Calculated properties

[HISS] ordered Zn₄Al₀.₅Ga₀.₅ (C2/m), -0.5% biaxial strain parallel to (001): calculated Eg = 0.00 eV
[DFT (PBEsol)] CdHg₂S₂Se (R3m): V/N = 26.4 Å³ per atom
[SOGGA11] Sm2Au2In (Cmmm) (remark: doubtful: it includes the strain energy of another functional's geometry): formation energy = -0.65 eV/atom
[SCAN+rVV10] ordered Hf₂In₀.₅Ga₀.₅ (Cmmm), +2.4% [010] uniaxial strain, lateral dimensions fixed: calculated Eg = 0.00 eV
[hybrid DFT (HSE06)] BaVCl6 (R-3), spins parallel: net magnetic moment μ = 0.12 μB/atom
[PET-OMat-S (machine-learned potential)] ScMnNS (P4/mmm): stiffness matrix element C44 = 54.77 GPa, Poisson's ratio (Voigt–Reuss–Hill average) = 0.192, polycrystalline longitudinal elastic wave velocity vl = 6.742 km s⁻¹, S-wave velocity of the polycrystalline material = 4.163 km s⁻¹, elastic-constant Debye temperature TD = 573.0 K
[r2SCAN+rVV10] HfSn₂S₅Se (Cm), P = 1.5 GPa: calculated direct band gap = 1.332 eV
[PBEsol+DMFT] Ru₃As (Pm-3n): largest persistent d-electron local moment in the paramagnet = 0.282 Bohr magnetons, maximum instantaneous local moment of a d shell = 1.600 Bohr magnetons, mass enhancement m*/m = 1.298
[PBEsol+D3] BI₃ (boron triiodide) (P6₃/m), P = 8 GPa: stiffness matrix element C33 = 78.19 GPa, stiffness matrix element C44 = 17.30 GPa, Poisson's ratio (Voigt–Reuss–Hill average) = 0.279
[DFT (r2SCAN)] Ti₅SnGa₂O₂ (Amm2): ρ_calc = 5.919 g/cm^3, mean nearest-neighbour (NN) spacing = 2.259 Å, a-axis lattice constant = 9.357 Å, b lattice parameter = 2.948 Å, lattice constant c = 10.77 Å, mean bond length between the Sn site and its 2 nearest neighbours = 2.888 Å
[DFT (PBEsol)] Co₂AuAl₄ (Imm2): B0 = 144 GPa
[DFT (PBEsol)] Ir₂Co₇Ni (P3m1), P = 10 GPa: V/N = 11.0 Å³ per atom